DFT results

MnFeNi [Pmmm]; MACE-MPA-0 (machine-learned potential) (remark: without LO-TO splitting); highest zone-center phonon 244 cm-1
NbC [I4/mmm], neutral vacant carbon site, 32-atom supercell at -0.8% (001) epitaxial strain; PBEsol; mean outward shift of the defect site's first shell of neighbours 0.094 Å; largest shift of a host atom 0.105 Å